diamond-cubic Ge (Fd-3m), As on Ge's site next to P on Ge's site, net spin 1 μB at charge +1 and 0 μB at charge 0, in a metastable form at charge 0 / HISS (remark: the pair isn't bound at some charges; such values missed their lab check) / vertical emission energy for recombination of a conduction band electron with the defect in charge state +1: 0.30 eV / vertical photoionization energy for electron emission from charge state 0: 0.68 eV / classical (Franck-Condon) emission energy for radiative hole capture at charge 0: 0.38 eV / E_abs for hole photoemission to the valence band from q = +1 (vertical): 0.77 eV
α-cristobalite SiO2(101) slab bearing 4.9 single silanols (≡Si-OH) per square nanometer of surface, band of the symmetric C-H stretch of CH2 bonded to C and O (the lower in wavenumber of 2 such; one mode per cell) at the reacting site after the step O-HfCl3* + glycol → O-HfCl2(OCH2CH2OH)* + HCl (earlier: HfCl4 binds at O-H and loses Cl as HCl), cell area 1.6 nm² / r2SCAN+rVV10 (remark: not checked against measurements; the product may have lower forms) / per-cell infrared absorption intensity for light polarized normal to the surface: 0.0 km/mol
amorphous-phase SnO2, reaction Sn-O + HBr → Sn-Br + H-O of one molecule with one Sn-O bond, in the product state for one representative 2.05 Å Sn–O bond, attacked Sn initially coordinated by 6 O, leaving O by 3 Sn at 102° and 130° to that bond / r2SCAN+rVV10 (remark: a learned potential made the glass; other bonds change too) / distance between the attacked Sn and the leaving O: 3.24 Å / internuclear distance r between the attacked tin and the bromine of the attacking molecule: 2.64 Å / separation between the incoming molecule's Br and the transferred H: 3.05 Å / O(leaving)–H(transferred) distance: 1.02 Å
reaction SiH3CH3* → SiH2CH3* + H* on Si-terminated IrSi(011) (axes b < a < c) precovered with 4.4 PF3 per nm², surface cell area 1.57 nm² / rev-vdW-DF2 (remark: this method missed its lab check on clean surfaces' barriers; any barrier to entering the layer is left out) / transition-state energy referenced to the vapour-phase reactant: -0.08 eV
AlN(10-10) with all top-layer Al and N atoms singly terminated by NH2 and H, respectively, etch step *NH + HCl(g) → Cl (held as an anion, near the surface but with no covalent bond to it) + *NH-H (HCl splitting its H-Cl bond), 0.93 nm² surface cell / HSE06-D3(BJ)//r2SCAN+rVV10 / calculated E_g of the thin slab before reaction, surface states included: 4.91 eV / slab HOMO energy vs. vacuum before the reaction step: -5.93 eV / lowest unoccupied orbital energy of the initial slab on the absolute vacuum scale: -1.01 eV
H:Si0.5Ge0.5(100)-2×1 with both atoms of every dimer singly H-terminated, band of the C-H stretch of CH2 bonded to C and N (mixed with the symmetric C-H stretch of CH3 bonded to N; the lower in wavenumber of 2 such; 3 modes per cell) at the reacting site after the step Si-H* + Hf(NEtMe)4 → Si-Hf(NEtMe)3* + HNEtMe, cell area 1.2 nm² / PBEsol (remark: not checked against measurements; one random arrangement of the alloy; the product may have lower forms) / per-cell infrared absorption intensity for light polarized normal to the surface: 72 km/mol
amorphous gallium zinc oxide with an atomic Ga:Zn ratio of 1:2, H atom (of a hydroxyl; nearest O at 0.968 and 2.51 Å; its O has Zn at 2.05 Å (which has 4 O), Ga at 2.19 Å (5 O), Zn at 2.19 Å (5 O)) at interstitial H (charge -1; as a hydroxyl; nearest metals Zn at 2.5 Å, Zn at 2.6 Å, Ga at 2.7 Å, Zn at 2.7 Å and Ga at 2.7 Å) / LAK on r2SCAN geometries (remark: such values missed their lab check, which had only other elements; a learned potential made the glass; metals trap two of the electrons, and in HSE06 such forms are almost never as stable as charge +1; includes a lasting rearrangement of the glass) / ²H quadrupolar coupling constant (C_Q): 0.298 MHz / electric field gradient asymmetry parameter: 0.04
the gas-phase insertion MoO2Cl2 + SiHCl → MoO2(SiHCl2)Cl / PBE0-D3(BJ)//ωB97X-D3(BJ) (remark: the same calculation in ωB97M-V missed its lab check on transition metals' reaction enthalpies; a species has a lower, rearranged form) / heat of reaction ΔH at 298 K: -179.9 kJ/mol
Sc at the Mo(110)/TiN(111) coincidence interface with N-terminated TiN, one solute per 0.98 nm² of interface, lattice-matched at 14:13 surface cells with a 0.8° twist, mismatch strain of 0.2% and -2.7% taken up by TiN / PBEsol (remark: the same calculation in r2SCAN missed its lab check; an idealized interface, with no sites tried inside the TiN; the fracture surfaces are metastable) / effect of solute on work of separation, per solute atom, Rice-Wang (positive = cohesion-enhancing, negative = embrittling), TiN-side fracture surface carrying the solute: -3.60 eV
initially bare (10-10)-oriented GaN after a surface uptake of 3.0 × 10¹⁴ HBr/cm², removal of one surface atom as GaBr3(g), 0.99 nm² surface cell / r2SCAN+rVV10 (remark: not checked against measurements; an upper bound) / lowest removal energy found among the sites, with any ligands supplied by the surface: 8.44 eV
clean Ru(10-10) surface after uptake of 13.1 N atoms/nm², reaction N(g) → N(surface), 0.92 nm² surface cell / rev-vdW-DF2//r2SCAN+rVV10 (remark: r2SCAN+rVV10 missed its lab check; a rebuilt layer, which a real surface needn't reach; r2SCAN+rVV10's magnetism here may be an artefact) / mean differential reaction energy over the range from zero to this coverage: -5.48 eV
near-interface O dangling bond back-bonded to two Al for amorphous Al2O3 on monolayer MoS2, 1.7 Å into the amorphous Al2O3 from interface 1, total charge 0, reaction: O-H + H′2 → O-H′ + HH′ / r2SCAN+rVV10 (remark: one path at one site in one model; an end point may not be fully relaxed; more than one step, with one saddle converged; the path dips below its start; not checked against measurements) / activation energy of the forward reaction: 0.98 eV
bare Co(0001), ordered monolayer of the alkyne C20H38 (R-C≡CH → RCC* + ½ H2, R = octadecyl), 4.76 molecules per nm², 1 per cell / r2SCAN+rVV10 on rev-vdW-DF2 geometries (remark: not checked against measurements; uncertain by about 0.2 μB) / m_spin(coated FM slab) − m_spin(uncoated FM slab): -0.3 μB per molecule
gas-phase dissociative ionization e⁻ + Zr(NHMe)(NMe2)3 → Zr(NHMe)(NMe2)2 + NMe2⁺ (rearranged) + 2 e⁻ / PBE0-D3(BJ)//ωB97X-D3(BJ) (remark: not checked against measurements) / 0 K thermochemical threshold energy: 9.48 eV
hydroxylated monoclinic HfO2(-111), with 2.3 terminal OH and 2.3 bridging OH per nm², band of the wag of H bonded to Hf and Si (mixed with the bend of SiH bonded to Hf and two O; bend of OH bonded to two Hf; the higher in wavenumber of 2 such; one mode per cell) at the reacting site after the step O-H* + SiH3(NSi2H6) → O-SiH3* + disilazane, 1.3 nm² cell / r2SCAN+rVV10 (remark: the product may have lower forms) / weight of the assigned motion in the band: 42 %
interstitial O near the a-Al2O3/a-InGaZnO4 interface, interface #2, 3.0 Å into a-InGaZnO4, bonds: In ×1, O ×1, Zn ×1 for charge 0 and Al ×1, In ×2, Zn ×1 for charge -2 / TASK (remark: one site in one model; includes a wider rearrangement of the stack; not converged with the cell's size; its depth differs with its charge; the same calculation in HSE06 missed its lab check) / U_eff = E(q+1) + E(q−1) − 2E(q) at q = -1: 0.12 eV
gaseous IrH(CO)4, name: tetracarbonylhydridoiridium / binary-encounter-Bethe (BEB) theory on G0W0 levels//ωB97X-D3(BJ) (remark: not checked against measurements) / electron-impact ionization rate constant (Maxwellian EEDF, T_e = 2 eV): 4.7e-16 m³/s / electron-impact ionization rate constant (Maxwellian EEDF, T_e = 3 eV): 3.4e-15 m³/s / electron-impact ionization rate constant (Maxwellian EEDF, T_e = 5 eV): 2.1e-14 m³/s / electron-impact ionization rate constant (Maxwellian EEDF, T_e = 10 eV): 1.1e-13 m³/s
amorphous InGaZnO4 with 6.9 OH per nm², band of the torsion of OH bonded to Si (mixed with the bend of OH bonded to two Zn; bend of OH bonded to Ga and In; one mode per cell) at the reacting site after the step O-SiH3* + H2O → O-SiH2(OH)* + H2 (earlier: SiH3(NiPr2) binds at O-H and loses NiPr2 as HNiPr2), 1.2 nm² cell / rev-vdW-DF2 (remark: not checked against measurements; one small patch, and a learned potential made the glass; the product may have lower forms) / per-cell infrared absorption intensity for light polarized normal to the surface: 20 km/mol
zincblende AsGa, antisite As on the Ga sublattice paired with a Ga vacancy, charge 0, spin 1/2, about C1 symmetry, nucleus: As with 4 As at 2.48 Å, part of the defect, 4.67 Å from the atom with the most spin / HSE06 (remark: probably depends on the cell's size; rough, as it's sensitive to the k-mesh; the isotropic part lacks core polarization; in a test radical the isotropic part was over 25% off the all-electron value) / ⁷⁵As principal hyperfine coupling constant of smallest magnitude: -8.94 MHz / intermediate-magnitude principal value of the ⁷⁵As hyperfine tensor: -9.55 MHz / largest-magnitude principal value of the ⁷⁵As hyperfine tensor: -10.0 MHz
N2H4* → 2 NH2* step on Mo(110) bearing an adlayer of 2.7 N(CH3)2/nm², surface cell area 1.12 nm² / rev-vdW-DF2 (remark: not checked against measurements) / reaction energy relative to isolated adsorbed species, without coadsorbate interactions: -2.96 eV
amorphous indium zinc oxide with an atomic In:Zn ratio of 1:1, O atom (bonded to 3 In and 1 Zn; 3.96 Å from the defect) at interstitial H (charge +1; as a hydroxyl; nearest metals In at 2.6 Å, In at 2.7 Å, In at 2.7 Å, In at 2.8 Å and In at 2.9 Å) / r2SCAN (remark: such values missed their lab check; a learned potential made the glass) / C_Q (e²qQ/h) of ¹⁷O: -2.47 MHz / electric field gradient asymmetry parameter: 0.86
a-InGaZnO (In:Ga:Zn = 1:2:1), O atom (bonded to 2 Ga and 2 Zn; 3.25 Å from the defect) at an O vacancy holding one H (charge -1; as H on metal; the missing O was bonded to 1 In, 1 Ga and 1 Zn; nearest metals Ga at 1.6 Å, Zn at 1.7 Å, In at 2.5 Å, Zn at 3.2 Å and Ga at 3.2 Å) / r2SCAN (remark: such values missed their lab check; a learned potential made the glass; metals trap two of the electrons, and in HSE06 such forms are almost never as stable as charge +1) / C_Q (e²qQ/h) of ¹⁷O: -2.18 MHz / electric field gradient asymmetry parameter: 0.70
anatase (O2Ti), Ni substitutional on Ti, net spin moment: 1 μB for charge +1, 0 μB for charge 0 / HSE06 (remark: the same atoms are lower as another defect; a lower electronic state was found; from an extrapolated curve; such barriers missed their lab check, and real ones can be far lower) / E_b (Marcus), electron capture, q = +1: 0.48 eV
ScF3 (100) facet at its site of sixfold coordination, reaction Sc* + 3 F* + 3 HNMe2(g) → Sc vacancy + Sc(NMe2)3(g) + 3 HF(g) at a top Sc atom (originally bonded to 6 F), 1.62 nm² surface cell / RPBE//r2SCAN+rVV10 (remark: r2SCAN+rVV10 missed its lab check on which materials etch; includes a rearrangement of the surface; the vacancy's form may be peculiar to r2SCAN+rVV10) / overall reaction energy, normalized per atom removed: 8.47 eV